DFT results

## Ta2W3Mo2 (space group R-3m, no. 166)
DFT-r2SCAN results
average net Bader charge per Ta atom: 0.70 e
average net Bader charge per W atom: -0.33 e
average net Bader charge per Mo atom: -0.20 e

## CaYRhPt (space group F-43m)
DFT-r2SCAN results
average net Bader charge per Ca atom: 1.31 e
average net Bader charge per Y atom: 1.69 e
average net Bader charge per Rh atom: -1.30 e
average net Bader charge per Pt atom: -1.70 e

## CeCd2 (space group P6/mmm)
DFT-r2SCAN results
average net Bader charge per Ce atom: 1.14 e
average net Bader charge per Cd atom: -0.57 e

## NdPt2Ge2 (space group I4/mmm, no. 139)
DFT-r2SCAN results
average net Bader charge per Nd atom: 1.68 e
average net Bader charge per Pt atom: -0.95 e
average net Bader charge per Ge atom: 0.11 e

## Li4RhIn (space group P21/m)
DFT-r2SCAN results
average net Bader charge per Li atom: 0.84 e
average net Bader charge per Rh atom: -2.14 e
average net Bader charge per In atom: -1.22 e

## Mg2IrPd (space group Fm-3m, no. 225)
DFT-r2SCAN results
average net Bader charge per Mg atom: 1.60 e
average net Bader charge per Ir atom: -2.02 e
average net Bader charge per Pd atom: -1.18 e

## Ba3FeN3 (space group P6_3/m, no. 176)
DFT-r2SCAN results
average net Bader charge per Ba atom: 1.24 e
average net Bader charge per Fe atom: 0.87 e
average net Bader charge per N atom: -1.50 e

## Y5Pd4Ge6 (space group Immm, no. 71)
DFT-r2SCAN results
average net Bader charge per Y atom: 1.68 e
average net Bader charge per Pd atom: -0.82 e
average net Bader charge per Ge atom: -0.85 e

## C16H20Cu2MgN2O22 (space group P-1, no. 2)
r2SCAN+rVV10 results
average net Bader charge per N atom: 0.34 e
average net Bader charge per H atom: 0.54 e
average net Bader charge per Cu atom: 1.27 e
average net Bader charge per Mg atom: 1.78 e
average net Bader charge per C atom: 0.55 e
average net Bader charge per O atom: -1.12 e

## calcium-ferrite-type CaGa2O4 (space group Pnma)
DFT-r2SCAN results
average net Bader charge per Ca atom: 1.56 e
average net Bader charge per Ga atom: 1.97 e
average net Bader charge per O atom: -1.37 e

## MnPd6Au12 (space group R-3)
DFT-r2SCAN results
average net Bader charge per Mn atom: 1.03 e
average net Bader charge per Pd atom: -0.01 e
average net Bader charge per Au atom: -0.08 e

## Sr4YbF10 (space group I4/mmm)
DFT-r2SCAN results
average net Bader charge per Sr atom: 1.72 e
average net Bader charge per Yb atom: 1.74 e
average net Bader charge per F atom: -0.86 e